DFT results

| formula | symmetry | case | theory | remark | b(⁹¹Zr) (axial hf coupling, A∥ = a + 2b) [MHz] |
|---|---|---|---|---|---|
| HfZrO4 | Pc | Sc on Hf's site next to interstitial H, polar orthorhombic phase, Hf and Zr in alternate (001) planes, charge -1, spin 1/2, about C1 symmetry, nucleus: Zr with 7 O at 2.04 to 2.29 Å, 3.55 Å from the atom with the most spin | r²SCAN on HSE06 geometries | hardly checked against measurements for such a metal; this charge is never the stable one; the orbital term is left out, and may be large; the isotropic part lacks core polarization; in a test radical the isotropic part was over 25% off the all-electron value | -0.58 |